First-principles data

O vacancy near the interface of amorphous Al₂O₃ on one-layer MoS₂, within a-Al₂O₃, 6.3 Å beyond interface 2, first shell of 3 Al
functional: HSE06+D3(BJ)
remark: one site in one model; a metastable level; includes a wider rearrangement of the stack; not converged with the cell's size; an unsure charge correction; this method missed its lab check; includes rebonding
Franck–Condon level for the 0 → +1 charge change, measured up from the VBM of monolayer MoS₂: 0.15 eV
ionic relaxation energy in charge state +1 after a vertical transition from charge state 0: 1.84 eV
configuration coordinate displacement ΔQ for the +1/0 transition: 6.6 amu^½ Å